Computed values

compound & space group & system & method & remark & result \\
\hline
pre-perovskite lead(II) titanate & - & holmium at the lead position, under the most favorable growth conditions for the defect & r2SCAN with HSE06 band edges & further charges may be stable & midgap formation energy 0.63 eV \\
Tb3Si2S8I & No. 15 & (001) facet, terminated by Si over S & DFT-r2SCAN & - & perpendicular relaxation of the outermost silicon atoms away from the slab's central plane -0.10 Å \\
Y4RhZn2Al & No. 166 & (10-11) facet, terminated by half a plane of Al over Y & DFT-r2SCAN & - & surface energy 1.31 J m⁻² \\
SrAu5 & No. 191 & (0001) facet, terminated by SrAu2 over 3 Au & DFT-r2SCAN & - & WF 4.06 eV \\
BaAu2SiTe4 & No. 23 & (001) facet, terminated by AuTe2 over BaSi & r2SCAN+rVV10 & - & direction-averaged surface stress (tensile positive) 0.8 N/m \\
ordered BeSiAs0.5P1.5 & No. 5 & niobium at the silicon position & r2SCAN with HSE06 band edges & - & no-phonon line energy for electron trapping by the defect in charge state +1 1.04 eV; structural relaxation energy after a defect of charge +1 captures an electron 0.09 eV; emission peak energy for radiative electron capture in charge state +1 0.95 eV; FWHM at room temperature of the luminescence from electron capture by a centre of charge +1 0.16 eV \\
CuAu-I ordered In0.5Ga0.5As & - & complex formed by sulfur at the arsenic position and an arsenic vacancy defect, chemically ordered alloy & DFT-r2SCAN & - & pairing energy for (S_As-Vac_As)^{+2} from S_As^{+1} + Vac_As^{+1} (energy released on pairing) -0.06 eV \\
rhombohedral dibismuth tritelluride & No. 166 & lead at the bismuth position, under the most favorable growth conditions for the defect & r2SCAN+rVV10 with HSE06 band edges & - & formation energy (charge 0, Fermi level at VBM) 0.49 eV; formation energy (charge -1, Fermi level at VBM) 0.49 eV \\
Fe3N2 & No. 57 & (012) facet, terminated by N (out of FeN) over Fe (out of FeN), Fe2N (out of Fe2N2) and FeN & DFT-r2SCAN & - & WF 4.72 eV \\
Ca2Co12P7 & No. 174 & - & DFT-r2SCAN & - & theoretical VBM–CBM gap 0.00 eV \\
osmium sesquisilicide (Os2Si3) & No. 60 & silicon vacancy defect, 8d site (0.07, 0.2, 0.94), growth conditions most favorable to the defect & r2SCAN with HSE06 band edges & - & formation energy (charge -4, Fermi level at VBM) 5.51 eV \\
Pt2Al3 & No. 164 & (0001) facet, terminated by Al over Pt & DFT-r2SCAN & - & surface energy 1.62 J m⁻² \\